First-principles data

Compound	Symmetry	Case	Theory	Remark	Result
zinc-blende AlAs	F-43m	Pb on Al's site	DD-RSH-CAM	a lower state may be missing; a further charge may be stable; this method missed its lab check	most positive stable charge 1 e; minimum stable charge q$_{min}$ -1 e
1,3-dimethylimidazol-2-ylidene adsorbed on bare Cu2O(111)	-	coverage 0.81 per nm², intact	r2SCAN+rVV10	at best metastable, as a reacted form is lower in r2SCAN+rVV10	distortion energy of the surface on adsorption 0.69 eV; ΔE$_{def}$ of the adsorbate 0.12 eV; interaction energy of the strained adsorbate and surface in the distortion/interaction analysis -3.51 eV; nonlocal dispersion contribution to the adsorption energy -0.43 eV
quartz (silicon(IV) oxide)	P3$_2$21	Ag$_{\mathrm{i}}$ defect, total spin moment of 0 μB in the +1 charge state and 1 μB in the 0 charge state	r2SCAN	one charge is never the lowest (negative U); one vibration describes it poorly; from an extrapolated curve; such values missed their lab check	S$_{HR}$ in charge state 0, from the geometry of charge state +1 78
Si$_{22}$C$_{22}$O$_{33}$H$_{66}$ supercell representing low-k OSG (SiCOH) with one terminal methyl per Si	-	one He atom, diffusion bottleneck in a single cell, its center 1.73 Å from the closest atom of the guest-free glass, closest contact d(He–H) = 2.23 Å	rev-vdW-DF2 on r2SCAN+rVV10 geometries	not checked against measurements; the glass is a bond-switching model	permeation barrier (highest point on the lowest-barrier path through the glass, relative to the free gas) 0.08 eV; diffusion energy barrier ΔE$_{diff}$ (top of the easiest pathway through the glass, with the lowest-energy site as zero) 0.12 eV
zincite (zinc monoxide)	-	Mg$_{\mathrm{Zn}}$–v$_{\mathrm{Zn}}$ center, charge 0, spin 1, about C1 symmetry, nucleus: Zn with 4 O at 1.93 to 2.01 Å, 2.01 Å from the atom with the most spin	HSE06	the isotropic part lacks core polarization	⁶⁷Zn HFC tensor eigenvalue of least magnitude -6.89 MHz; ⁶⁷Zn HFC tensor eigenvalue of intermediate magnitude -9.98 MHz; ⁶⁷Zn HFC tensor eigenvalue of greatest magnitude -10.4 MHz
polar orthorhombic (Pca21) ZrO2 with Y on 6.25% of the cation sites, Ge on 3.12% of the cation sites and compensating vacancies on 1.56% of the O sites	-	stress-free, one quasi-random Zr29Y2GeO63 cell, uniform polarization reversal through the tetragonal structure	LDA	the same calculation in r2SCAN+rVV10 missed its lab check; real films switch at far lower fields	forward-switching intrinsic E$_c$, from the steepest gradient of the energy–polarization path 11.9 MV/cm; theoretical intrinsic coercivity from the steepest slope of the polarization-reversal path, backward 9.6 MV/cm
Fe–Se pair (neutral atoms, isolated)	-	projectile: Fe, target: Se at rest, energy: lab frame, scattering: classical, potential: repulsive part, state: lowest found	scalar-relativistic r2SCAN	not checked against measurements	−(1/N)(dE/dx)_n at E = 171 eV 304 eV Å²; −(1/N)(dE/dx)_n at E = 512 eV 577 eV Å²; −(1/N)(dE/dx)_n at E = 1707 eV 1030 eV Å²; −(1/N)(dE/dx)_n at E = 5121 eV 1540 eV Å²
monoclinic ZrO$_2$, space group P21/c, with Mg on 3.12% and Mo on 3.12% of cation sites	-	zero external stress, random alloy modelled by one Zr$_{30}$MgMoO$_{64}$ SQS	HSE06	not checked against measurements	mean high-frequency relative permittivity 4.55
gas-phase dissociative ionization e⁻ + Mo(O)Me → MoMe⁺ + O + 2 e⁻	-	-	CCSD(T)//ωB97X-D3(BJ)	not checked against measurements; a large triples correction	thermochemical threshold E$_{th}$(0 K) 13.52 eV
SiCl2CH3 adsorbed on Si-terminated tetragonal WSi2(112)	-	-	rev-vdW-DF2	some starts fell apart, so it may be short-lived	Bader charge on the adsorbate (net) -0.13 e; work-function difference between the surface with and without the adsorbate, one adsorbate per 1.24 nm² 0.08 eV; upper end of the adsorbate's harmonic vibrational spectrum 3032 cm^-1
elemental silicon-I	-	Al$_{\mathrm{Si}}$–Zn$_{\mathrm{Si}}$ center, charge 0, spin 1/2, about Cs symmetry, nucleus: Si with 4 Si at 2.36 to 2.37 Å, 3.82 Å from the atom with the most spin, mean of 2 alike	HSE06	the cell is far too small for this state; the isotropic part lacks core polarization	smallest-magnitude principal value of the ²⁹Si hyperfine tensor -1.95 MHz; median-magnitude eigenvalue of A(²⁹Si) -2.09 MHz; silicon-29 hyperfine interaction along the principal axis of strongest coupling -10.8 MHz
the reaction Al(CH3)3Cl* → Al(CH3)3* + Cl* on Rh(211)	-	-	optB88-vdW//rev-vdW-DF2	this method puts whole depositions too far uphill; a pose with a barely broken bond is lower	Δ$_r$E for separately adsorbed species -1.14 eV
oxygen vacancy in a stack of a-HfO$_2$ between two Ti$_3$AlC(001) electrodes	-	interface 2, a-HfO$_2$ side, 3.6 Å from the electrode's surface plane, site bonded to 3 Hf, 7.2×10¹³ /cm²	LAK	one site in one model	number of electrons transferred from the defect to the electrode (Bader) -0.02
the aqueous cleavage of the Si-H bond of Si(SiH3)(OH)2-H (a cluster model of silicon) by F⁻	-	3 further explicit waters, etchant at 1 mol/L, associative path	LC-ωPBE-D3(BJ)/SMD//B3LYP-D4	this method missed its lab check	free energy of the pre-reaction complex with respect to the isolated reactants at 25 °C 20.0 kJ mol⁻¹; relative Gibbs energy of TS1 (Si-F formation, 25 °C, separated reactants taken as zero) 41.1 kJ mol⁻¹; ΔG of the first intermediate (adduct) vs. separated reactants at 25 °C 33.2 kJ mol⁻¹; G(TS2) − G(separated reactants) for the Si–H bond-breaking step at 25 °C 76.5 kJ mol⁻¹; ΔG of the second intermediate vs. separated reactants (bond broken, new group bound to the center, 25 °C) 72.8 kJ mol⁻¹; Gibbs energy ΔG of transition state 3 (hydrogen transfer step) with respect to infinitely separated reactants at 25 °C 80.4 kJ mol⁻¹
bare Mo(110)	-	Cl atom (bonded to Si, and to Mo of the surface) of intact adsorbed SiMe3Cl, coverage 0.89 per nm²	r2SCAN+rVV10	at best metastable, as a reacted form is lower	Cl-Si bond distance 2.14 angstrom; interatomic distance of the Cl-Mo bond (adsorbate to substrate) 2.65 angstrom; height relative to the topmost heavy atom of the surface before adsorption 2.7 angstrom
clean tantalum (110) surface	-	reaction HfCl4 → HfCl2* + Cl* + Cl* (in which further bonds part too), surface cell area 1.23 nm²	RPBE//r2SCAN+rVV10	r2SCAN+rVV10 missed its lab check on barriers; a higher saddle may lie on the way	E$_{TS}$ − E(separated reactants) -1.07 eV; highest energy barrier from a minimum lying on the path itself 0.01 eV
CsCl-type ruthenium monoaluminide	-	-	PBEsol	not checked against measurements	EPC constant λ 0.360; electron–phonon transport coupling parameter 0.382; logarithmically averaged phonon energy ħω_log 19.0 meV
Au	Fm-3m	interstitial C at the intrinsic stacking fault on (111), relative to its lowest site in the bulk	r2SCAN (VASP)	not checked against measurements	site energy ΔE for 6-fold Au coordination, 0.0 Å from the central plane of the planar defect -0.250 eV; site energy ΔE for 4-fold Au coordination, 0.7 Å from the central plane of the planar defect -0.041 eV; site energy ΔE for 6-fold Au coordination, 2.3 Å from the central plane of the planar defect -0.040 eV; site energy ΔE for 4-fold Au coordination, 4.2 Å from the central plane of the planar defect -0.032 eV; site energy ΔE for 6-fold Au coordination, 11.9 Å from the central plane of the planar defect 0.213 eV
clean tungsten (110) surface	-	reaction Hf(MeCp)2Me(OMe) → C14H19HfO* + H* (by C-H scission; Hf(MeCp)2Me(OMe) = methoxo(methyl)bis(methylcyclopentadienyl)hafnium) at a full inhibitor layer of trimethoxy(propyl)silane (bound by Si(nPr)(OMe)3 → SiC5H13O2* + CH2O* + ½ H2; 2.0 per nm²), 1.48 nm² periodic slab, gas held at 10 Pa	transition-state theory on rev-vdW-DF2//r2SCAN+rVV10	not checked against measurements; a product has no bond to the surface, and might desorb; assumes that the H is carried off; the reference layer relaxed to a lower form; with estimated vibrations	log10 of the net rate per site in s⁻¹ at 150 °C, ignoring competing reactions -14.5; log10 of the net rate per site in s⁻¹ at 250 °C, ignoring competing reactions -12.5; log10 of the net rate per site in s⁻¹ at 350 °C, ignoring competing reactions -11.2
the gas-phase dissociative ionization e⁻ + Hf(OMe)3(SMe) → Hf(OMe)2(SMe)⁺ + OCH3 + 2 e⁻	-	-	r2SCAN-D4//ωB97X-D3(BJ)	not checked against measurements	thermochemical threshold E$_{th}$(0 K) 11.01 eV
wurtzite AlN with Zn on 16.7% of the cation sites and Ti on 16.7% of the cation sites	-	(0001) film at +3% biaxial strain, one quasi-random Al32Zn8Ti8N48 cell, single domain	r2SCAN+rVV10	not checked against measurements	elastic tensor component C$_{11}$ 302 GPa; elastic tensor component C$_{12}$ 113 GPa; elastic tensor component C$_{13}$ 116 GPa; elastic tensor component C$_{33}$ 208 GPa; elastic tensor component C$_{44}$ 109 GPa
gaseous MoCl5(SH)⁺	-	doublet, rearranged, cation of: pentachloro(sulfanyl)molybdenum	ωB97X-D3(BJ)	-	zero-point energy E$_{ZP}$ 0.494 eV; minimum harmonic frequency ω$_{min}$ 36 cm^-1; highest vibrational frequency in the harmonic approximation 2712 cm^-1
AlH$_2$Br adsorbate on the Al/Sc-terminated Al$_3$Sc(111) facet	-	-	rev-vdW-DF2	some starts fell apart, so it may be short-lived	adsorption zero-point energy difference, adsorbed minus free state 0.02 eV; work-function difference between the surface with and without the adsorbate, one adsorbate per 1.16 nm² 0.22 eV; upper end of the adsorbate's harmonic vibrational spectrum 1866 cm^-1
amorphous In-Ga oxide (In:Ga = 1:5)	-	Ga atom (bonded to 6 O; 3.66 Å from the defect) at an O vacancy holding one H (charge -1; as H on metal; the missing O was bonded to 1 In and 3 Ga; nearest metals Ga at 1.5 Å, Ga at 2.1 Å, Ga at 2.1 Å, In at 2.3 Å and In at 3.5 Å)	HSE06 on r2SCAN geometries	such values missed their lab check; a learned potential made the glass; metals trap two of the electrons, and in HSE06 such forms are almost never as stable as charge +1	C_Q(⁷¹Ga) -16.7 MHz